Simulation summary

Sc4SiPS2 (I-4m2, #119) | HISS | theoretical energy band gap: 0.00 eV
Al3FeMn2 (P4/mmm, #123) | r²SCAN | DOS near E_F (about ±0.2 eV): 0.605 states/eV per atom | spin polarization near the Fermi level: -16.38 % | highest spin magnetic moment among all atomic sites: 2.519 Bohr magnetons
BiLuO4 (I4_1/a, #88) | HSE06 | density: 9.742 g/cm^3 | mean NN distance: 2.054 Å | a-axis length: 5.259 Å | unit-cell edge length c: 11.04 Å | Bi–neighbour distance averaged over the 4 closest atoms: 2.009 Å
AlGaMgSe2TeS (P1, #1) | r²SCAN | bulk elastic modulus: 38 GPa